Relaxed structures from a DFT study of N on P's site at the In core of the 90° Shockley partial in InP (F-43m)

They can include metastable forms and reference structures, such as a clean host or a free molecule. Learned potentials proposed many of the starting structures, and made any amorphous part.

The defect in the dipole's cell (In288NP287, charge -2), relaxed in r2SCAN:
576
Lattice="20.4103 -20.5032 0.021 22.9027 20.5032 -0.0398 0 0 16.707" pbc="T T T"
P 21.22 -17.526 0.028
In 23.615 -16.668 0.023
P 16.273 -14.097 0.03
P 23.507 -14.11 0.011
In 18.69 -13.247 0.023
P 11.417 -10.668 0.038
P 18.67 -10.682 0.013
In 13.833 -9.776 0.022
In 21.085 -9.83 0.005
P 21.132 -7.268 0
P 13.877 -7.194 0.004
In 30.659 -6.5 0.001
In 8.953 -6.362 0.02
In 16.33 -6.4 0.001
P 8.857 -3.809 0.02
In 3.966 -2.986 0.021
P 19.319 -0.447 0.008
P 39.676 -0.432 -0.009
In 1.118 0.421 0.017
In 8.201 0.383 0.031
P 36.861 2.932 0.02
P 14.966 3.074 0.001
In 39.265 3.834 0.007
In 17.345 3.882 -0.002
P 17.429 6.429 0.001
P 24.596 6.414 -0.014
P 31.887 6.356 0.034
In 34.317 7.239 0.022
In 19.818 7.284 -0.011
In 27.023 7.257 -0.008
P 19.831 9.836 -0.001
P 27.054 9.821 -0.006
In 15.037 10.647 0.022
In 22.229 10.695 -0.01
In 29.475 10.681 0.01
P 29.444 13.245 -0.006
P 22.177 13.25 -0.008
In 17.355 14.103 0.014
In 24.582 14.103 -0.012
P 24.457 16.658 -0.021
In 19.593 17.524 0
P 37.632 -3.855 0.054
In 33.006 -3.063 0.141
P 3.542 -0.448 0.069
In 37.197 0.344 0.078
In 31.891 3.765 0.086
P 14.988 13.189 0.07
In 14.496 0.563 0.264
P 33.66 -0.703 0.524
In 12.088 0.477 1.766
P 12.764 -3.624 1.937
In 15.309 -2.94 2.044
P 29.981 -0.51 1.995
P 22.935 -0.428 2.046
In 25.393 0.433 1.965
P 25.71 2.985 2.045
In 28.177 3.805 2.045
In 6.774 3.873 2.048
In 9.073 7.27 2.03
P 17.619 -17.512 2.125
In 20.023 -16.659 2.118
P 19.913 -14.099 2.107
P 27.092 -14.08 2.074
In 15.021 -13.271 2.12
In 22.317 -13.249 2.099
P 15.032 -10.681 2.106
P 22.282 -10.69 2.092
P 29.457 -10.692 2.069
In 31.867 -9.891 2.077
In 17.461 -9.827 2.104
In 24.682 -9.833 2.087
In 10.22 -9.747 2.126
P 31.856 -7.359 2.071
P 17.516 -7.258 2.103
P 24.709 -7.278 2.08
P 10.237 -7.151 2.111
In 19.943 -6.406 2.091
In 27.111 -6.435 2.072
In 12.661 -6.228 2.063
P 27.199 -3.881 2.06
P 5.232 -3.818 2.118
P 20.097 -3.845 2.093
In 22.523 -2.97 2.069
In 29.596 -3.045 2.056
In 36.484 -2.878 2.149
In 4.771 0.431 2.136
In 18.231 0.418 2.137
In 40.866 0.433 2.072
P 4.4 2.978 2.087
P 11.42 2.974 2.073
P 18.489 2.972 2.081
In 35.576 3.66 2.137
In 13.766 3.928 2.072
In 20.883 3.853 2.075
P 35.513 6.292 2.097
P 20.995 6.411 2.077
P 28.249 6.383 2.07
P 13.834 6.461 2.081
In 30.688 7.234 2.128
In 16.236 7.265 2.087
In 23.4 7.279 2.075
P 16.239 9.809 2.102
P 23.433 9.838 2.08
P 30.712 9.825 2.098
In 18.625 10.684 2.086
In 25.846 10.698 2.08
P 18.571 13.233 2.088
P 25.813 13.259 2.079
In 20.959 14.098 2.081
In 28.23 14.127 2.086
P 20.831 16.648 2.072
In 23.217 17.511 2.066
P 22.873 20.059 2.064
In 34.221 -6.442 2.19
In 7.658 -2.919 2.158
P 15.853 -0.454 2.188
P 7.214 -0.388 2.228
P 36.036 -0.396 2.191
P 33.052 2.84 2.206
P 34.152 -3.914 2.272
In 32.393 0.317 2.423
N 12.355 -0.393 3.878
In 28.813 0.421 4.022
P 30.65 -4.068 4.121
In 26.084 -2.99 4.148
In 11.788 -2.547 4.055
P 26.419 -0.442 4.122
In 37.418 0.417 4.088
P 14.881 2.898 4.119
In 24.504 3.856 4.134
In 10.288 3.955 4.139
P 10.265 6.488 4.128
In 27.041 7.285 4.15
P 21.231 -17.52 4.206
In 23.627 -16.663 4.197
P 16.294 -14.079 4.203
P 23.512 -14.107 4.188
In 25.908 -13.258 4.175
In 18.709 -13.238 4.195
P 11.42 -10.673 4.204
P 18.683 -10.678 4.187
P 25.859 -10.705 4.172
In 28.258 -9.877 4.16
In 13.828 -9.755 4.18
In 21.095 -9.828 4.181
P 21.138 -7.27 4.176
P 28.252 -7.337 4.159
P 13.861 -7.162 4.154
In 30.665 -6.585 4.158
In 16.317 -6.363 4.189
In 23.544 -6.405 4.167
In 9.059 -6.162 4.193
P 37.703 -3.867 4.186
P 16.432 -3.804 4.196
P 23.677 -3.85 4.16
P 9.154 -3.541 4.187
In 3.944 -2.992 4.196
In 18.895 -2.971 4.175
P 3.558 -0.448 4.191
P 19.343 -0.438 4.243
P 39.839 -0.432 4.223
In 14.442 0.307 4.186
In 1.149 0.43 4.181
In 21.774 0.438 4.163
P 29.359 2.942 4.163
P 22.079 2.99 4.153
P 36.91 2.969 4.223
P 7.91 3.085 4.158
In 17.268 3.799 4.154
In 39.306 3.86 4.178
P 31.887 6.327 4.23
P 17.391 6.366 4.169
P 24.617 6.422 4.152
In 19.785 7.248 4.162
In 34.315 7.232 4.173
In 12.662 7.297 4.167
P 12.649 9.832 4.164
P 19.817 9.806 4.168
P 27.09 9.859 4.161
In 15.051 10.65 4.19
In 22.214 10.68 4.167
In 29.515 10.755 4.173
P 15.023 13.187 4.223
P 22.17 13.236 4.168
P 29.537 13.344 4.163
In 17.39 14.095 4.182
In 24.572 14.095 4.165
P 24.443 16.649 4.159
In 19.659 17.523 4.177
In 8.402 0.56 4.303
In 31.879 3.724 4.288
In 32.952 -3.104 4.379
P 32.283 -0.617 5.012
In 10.992 0.492 5.389
P 30.213 -0.632 5.894
In 27.12 -6.446 6.25
In 12.66 -6.234 6.235
P 27.207 -3.893 6.239
P 12.739 -3.628 6.226
In 29.611 -3.119 6.195
In 22.518 -2.978 6.248
In 7.65 -2.907 6.235
P 36.246 -0.46 6.184
In 25.322 0.463 6.224
P 11.459 2.953 6.15
P 18.463 2.975 6.245
P 25.683 3.007 6.235
In 20.873 3.842 6.233
In 13.82 3.851 6.211
In 28.132 3.861 6.214
P 13.84 6.405 6.232
P 20.992 6.405 6.247
P 28.234 6.424 6.249
In 9.074 7.279 6.229
In 23.399 7.27 6.238
In 25.847 10.688 6.248
P 25.812 13.249 6.249
In 28.227 14.119 6.241
P 17.633 -17.502 6.316
In 20.04 -16.651 6.304
P 19.918 -14.092 6.289
P 27.093 -14.075 6.275
In 15.071 -13.213 6.286
In 22.323 -13.246 6.28
P 22.286 -10.686 6.273
P 29.458 -10.679 6.256
P 15.049 -10.64 6.266
In 31.863 -9.866 6.276
In 17.479 -9.814 6.273
In 24.686 -9.829 6.259
In 10.219 -9.745 6.282
P 17.529 -7.254 6.264
P 24.714 -7.274 6.257
P 31.856 -7.328 6.273
P 10.235 -7.15 6.274
In 34.247 -6.492 6.333
In 19.951 -6.405 6.264
P 20.097 -3.85 6.255
P 5.23 -3.83 6.269
In 36.536 -3.009 6.272
In 15.252 -2.914 6.316
P 7.063 -0.41 6.277
P 22.918 -0.436 6.253
In 4.678 0.429 6.293
In 18.041 0.437 6.276
In 40.972 0.458 6.29
P 4.392 2.984 6.269
In 35.673 3.849 6.297
In 6.768 3.875 6.262
P 35.558 6.417 6.275
In 16.23 7.253 6.256
In 30.674 7.264 6.284
P 16.24 9.802 6.273
P 23.433 9.831 6.251
P 30.706 9.847 6.265
In 18.631 10.666 6.258
P 18.59 13.215 6.26
In 20.975 14.093 6.265
P 20.858 16.644 6.266
In 23.243 17.517 6.262
P 22.972 20.074 6.28
P 34.204 -3.951 6.41
P 15.558 -0.37 6.387
P 33.247 2.928 6.397
In 33.913 0.435 6.712
P 10.661 -0.409 7.904
In 29.108 0.436 8.104
P 26.61 -0.428 8.225
In 10.315 3.848 8.249
P 25.882 -10.658 8.349
In 28.286 -9.82 8.343
P 28.31 -7.268 8.341
P 13.876 -7.191 8.31
In 23.548 -6.399 8.346
P 30.794 -3.868 8.324
P 23.689 -3.838 8.335
In 18.921 -2.978 8.345
In 26.099 -2.96 8.311
In 11.277 -2.871 8.251
P 19.306 -0.439 8.319
In 8.273 0.405 8.348
In 21.719 0.447 8.309
In 37.374 0.395 8.263
P 7.946 2.973 8.326
P 22.054 2.994 8.329
P 29.391 2.979 8.276
P 14.999 3.102 8.331
In 17.37 3.905 8.343
In 24.478 3.868 8.319
P 10.27 6.405 8.289
P 17.442 6.448 8.346
P 24.593 6.424 8.336
In 12.662 7.243 8.318
In 19.831 7.294 8.341
In 27.018 7.269 8.34
P 12.654 9.784 8.324
P 27.053 9.832 8.345
In 22.239 10.697 8.345
P 29.446 13.256 8.341
In 17.394 14.046 8.35
In 24.597 14.105 8.345
P 24.481 16.661 8.347
P 21.245 -17.519 8.394
In 23.637 -16.657 8.383
P 16.281 -14.081 8.383
P 23.524 -14.097 8.369
In 18.702 -13.237 8.378
In 25.908 -13.208 8.351
P 11.412 -10.651 8.38
P 18.676 -10.673 8.368
In 13.833 -9.771 8.352
In 21.091 -9.823 8.361
P 21.137 -7.262 8.357
In 8.956 -6.35 8.371
In 16.326 -6.394 8.352
In 30.714 -6.43 8.352
P 37.696 -3.914 8.364
P 8.865 -3.796 8.36
P 16.483 -3.841 8.353
In 3.991 -2.981 8.376
P 3.628 -0.435 8.441
P 39.779 -0.444 8.352
In 1.207 0.435 8.422
P 36.893 2.942 8.384
In 31.883 3.774 8.416
In 39.302 3.857 8.364
P 31.883 6.363 8.374
In 34.307 7.262 8.357
P 19.839 9.844 8.351
In 15.045 10.635 8.364
In 29.474 10.691 8.354
P 15.009 13.18 8.407
P 22.191 13.251 8.354
In 19.645 17.501 8.352
In 33.206 -3.079 8.576
In 14.549 0.591 8.573
P 33.945 -0.611 9.191
In 12.054 0.585 9.803
P 35.972 -0.612 10.164
P 12.747 -3.709 10.277
P 29.989 -0.496 10.271
In 25.357 0.445 10.311
P 27.096 -14.072 10.424
P 15.025 -10.671 10.45
P 22.287 -10.686 10.446
P 29.457 -10.703 10.42
In 31.866 -9.909 10.428
In 24.688 -9.827 10.44
P 31.847 -7.375 10.423
P 24.719 -7.272 10.432
In 19.935 -6.402 10.442
In 27.122 -6.428 10.424
In 12.667 -6.287 10.385
P 27.218 -3.869 10.399
P 20.086 -3.84 10.444
In 22.51 -2.965 10.416
In 29.618 -3.042 10.397
In 15.271 -2.931 10.416
P 22.906 -0.421 10.391
P 4.415 2.97 10.444
P 11.427 3.025 10.365
P 18.5 2.987 10.432
P 25.695 2.992 10.394
In 28.159 3.816 10.394
In 6.777 3.885 10.396
In 13.787 3.934 10.398
In 20.893 3.863 10.429
P 35.501 6.321 10.436
P 21 6.42 10.434
P 28.238 6.389 10.419
P 13.845 6.467 10.428
In 9.083 7.257 10.374
In 16.247 7.267 10.436
In 23.405 7.283 10.432
P 23.436 9.842 10.439
P 30.702 9.826 10.443
In 18.634 10.679 10.444
In 25.849 10.698 10.437
P 25.818 13.26 10.44
In 20.969 14.095 10.442
In 28.235 14.127 10.438
P 20.839 16.649 10.447
In 23.229 17.513 10.429
P 22.875 20.062 10.43
P 17.636 -17.502 10.485
In 20.045 -16.651 10.478
P 19.917 -14.094 10.463
In 15.021 -13.259 10.467
In 22.323 -13.245 10.455
In 10.212 -9.758 10.475
In 17.456 -9.823 10.456
P 17.508 -7.255 10.455
P 10.229 -7.171 10.458
In 34.23 -6.546 10.546
P 5.242 -3.816 10.478
In 36.513 -3.122 10.469
In 7.665 -2.915 10.493
P 15.903 -0.448 10.489
In 4.862 0.429 10.508
In 18.269 0.43 10.463
In 40.868 0.447 10.46
In 35.542 3.713 10.45
In 30.674 7.242 10.465
P 16.247 9.81 10.45
P 18.58 13.23 10.456
P 7.327 -0.368 10.589
P 33.02 2.885 10.561
P 34.167 -4.016 10.697
In 32.307 0.404 10.871
P 12.293 -0.413 12.218
In 28.802 0.416 12.332
In 11.639 -2.883 12.441
P 23.512 -14.114 12.542
In 18.69 -13.252 12.548
In 25.908 -13.263 12.53
P 18.67 -10.689 12.538
P 25.855 -10.712 12.526
In 28.258 -9.898 12.517
In 13.828 -9.764 12.537
In 21.084 -9.835 12.532
P 28.243 -7.355 12.511
P 21.129 -7.274 12.524
P 13.853 -7.176 12.51
In 30.657 -6.61 12.516
In 16.304 -6.365 12.542
In 23.536 -6.408 12.515
P 30.625 -4.092 12.465
P 23.668 -3.851 12.5
P 16.422 -3.801 12.549
In 18.888 -2.963 12.529
In 26.073 -2.99 12.479
P 3.568 -0.445 12.532
P 26.408 -0.441 12.45
P 39.569 -0.433 12.465
In 1.149 0.427 12.543
In 21.771 0.438 12.525
In 37.072 0.412 12.471
P 29.343 2.939 12.503
P 14.919 2.966 12.475
P 22.075 2.989 12.512
P 36.845 2.97 12.527
P 7.891 3.081 12.508
In 17.305 3.835 12.513
In 39.28 3.838 12.518
In 10.275 3.924 12.47
In 24.5 3.851 12.496
P 17.405 6.394 12.527
P 24.613 6.415 12.511
P 10.266 6.463 12.473
In 34.306 7.234 12.531
In 12.662 7.277 12.518
In 19.798 7.264 12.523
In 27.038 7.27 12.512
P 12.646 9.812 12.515
P 19.819 9.821 12.534
P 27.08 9.842 12.519
In 15.054 10.613 12.549
In 22.218 10.685 12.527
In 29.502 10.725 12.53
P 22.169 13.242 12.534
P 29.51 13.307 12.521
In 24.573 14.096 12.524
P 24.441 16.651 12.523
In 19.617 17.527 12.523
P 21.239 -17.523 12.565
In 23.638 -16.669 12.553
P 16.267 -14.096 12.554
P 11.416 -10.677 12.555
In 9.03 -6.244 12.554
P 37.67 -3.876 12.596
P 9.069 -3.641 12.557
In 3.943 -2.991 12.553
P 19.337 -0.43 12.598
In 14.692 0.393 12.556
In 31.839 3.783 12.639
P 31.868 6.364 12.575
P 15.024 13.144 12.592
In 17.381 14.075 12.551
In 32.92 -3.145 12.765
In 8.397 0.569 12.764
P 32.193 -0.655 13.278
In 10.87 0.58 14.084
P 30.153 -0.669 14.209
In 29.555 -3.162 14.537
P 11.44 3.037 14.542
In 20.013 -16.67 14.646
P 19.899 -14.108 14.638
P 27.088 -14.083 14.632
In 22.307 -13.26 14.629
In 15.059 -13.221 14.648
P 22.27 -10.7 14.622
P 29.452 -10.715 14.611
P 15.04 -10.644 14.629
In 31.854 -9.895 14.628
In 10.217 -9.775 14.647
In 17.471 -9.82 14.627
In 24.671 -9.844 14.611
P 31.833 -7.364 14.629
P 17.523 -7.259 14.614
P 24.693 -7.29 14.605
P 10.23 -7.185 14.639
In 27.098 -6.467 14.598
In 19.946 -6.406 14.615
In 12.664 -6.297 14.625
P 5.204 -3.855 14.629
P 20.099 -3.85 14.601
P 27.155 -3.914 14.576
P 12.732 -3.713 14.625
In 22.523 -2.98 14.598
In 7.614 -2.94 14.622
P 36.052 -0.452 14.6
P 22.927 -0.439 14.611
In 25.343 0.449 14.585
In 40.783 0.426 14.58
P 4.392 2.974 14.629
P 18.465 2.975 14.61
P 25.684 2.995 14.593
In 20.875 3.84 14.599
In 28.135 3.837 14.581
In 6.767 3.872 14.621
In 13.827 3.852 14.583
P 13.841 6.407 14.593
P 20.991 6.402 14.607
P 28.234 6.403 14.607
P 35.549 6.401 14.623
In 9.079 7.241 14.586
In 16.231 7.253 14.62
In 23.399 7.263 14.599
P 16.238 9.8 14.644
P 23.429 9.824 14.609
P 30.7 9.834 14.626
In 18.623 10.681 14.623
In 25.843 10.676 14.607
P 18.569 13.233 14.642
P 25.801 13.236 14.607
In 20.955 14.109 14.618
In 28.216 14.096 14.603
P 20.818 16.664 14.618
In 23.209 17.525 14.607
P 22.839 20.075 14.576
P 17.596 -17.514 14.651
In 34.224 -6.531 14.688
In 36.444 -2.988 14.67
In 15.235 -2.91 14.657
P 7.005 -0.451 14.669
In 4.639 0.416 14.663
In 18.08 0.432 14.671
P 33.188 2.969 14.714
In 35.627 3.826 14.657
In 30.668 7.256 14.656
P 34.148 -4.009 14.775
P 15.609 -0.371 14.802
In 33.627 0.453 15.047
P 10.627 -0.398 16.512
In 29.167 0.399 16.494
In 11.265 -2.877 16.606
P 26.642 -0.443 16.582
P 29.404 2.954 16.637
In 25.893 -13.23 16.707
P 25.858 -10.684 16.702
In 28.262 -9.86 16.692
P 28.26 -7.317 16.692
In 23.542 -6.405 16.699
P 30.657 -3.968 16.668
P 16.494 -3.849 16.686
P 23.686 -3.844 16.689
In 18.932 -2.986 16.699
In 26.098 -2.968 16.672
In 21.735 0.437 16.682
P 7.937 2.959 16.686
P 22.059 2.986 16.69
In 10.308 3.835 16.667
In 24.484 3.856 16.681
P 10.265 6.393 16.67
In 12.655 7.24 16.678
P 12.649 9.78 16.683
